r²SCAN gives V2CaO6 (C2/m, monoclinic) (-4.5% (001) biaxial strain, out-of-plane dimension fixed) a theoretical minimum direct band gap of 3.320 eV.
r2SCAN+SOC predicts that Mg2Hg2Se3Te (R3m) (+2% biaxial strain in the (11-20) plane, other dimensions held) (remark: doubtful: the gap is so narrow that the bands may be crossed or inverted) has a theoretical minimum direct band gap of 0.135 eV.
GGA-PBEsol gives Cd5S4Se (R3m, rhombohedral) (P = 6 GPa) a theoretical minimum direct band gap of 0.806 eV.
SCAN0 gives LuLa3S6 (P3m1, trigonal) a theoretical minimum direct band gap of 4.077 eV.
r²SCAN gives cubic perovskite SrSiO3 a theoretical minimum direct band gap of 4.399 eV.
HSE predicts that Al5Ga2As7 (R3m, rhombohedral) has a theoretical minimum direct band gap of 2.079 eV.
HSE gives Zn3SeTe2 (P3m1, trigonal) a theoretical minimum direct band gap of 1.579 eV and a reciprocal of the direction-averaged inverse hole effective mass of 0.257 m₀.
HSE gives Ag2BiGaSe4 (I-4) a theoretical minimum direct band gap of 2.227 eV.
HSE06+D3(BJ) predicts that As2SnSe5 (P1, triclinic) (at the lattice parameters of Sb2SnSe5) has a theoretical minimum direct band gap of 1.742 eV.
rVV10 predicts that SnGe3O6 (R3, rhombohedral) has a theoretical minimum direct band gap of 3.042 eV.
DD-r2SCANH gives NiCaF6 (R-3, rhombohedral) (uniaxial strain ε = +4.5% along [1-100]) a theoretical minimum direct band gap of 6.776 eV.
revPBE0 gives AlIn3As4 (Amm2, orthorhombic) a theoretical minimum direct band gap of 1.587 eV.